{"formula": "Na3LiBr2Cl2", "sg": "Cmm2", "xc": "PBE", "mean distance from Cl to its 4 nearest neighbours [Å]": 2.647}
{"formula": "Ba2N2C2S2ICl", "sg": "Pm, no. 6", "xc": "PBEsol", "mean distance from Cl to its 4 nearest neighbours [Å]": 3.228, "mean distance from I to its 4 nearest neighbours [Å]": 3.386}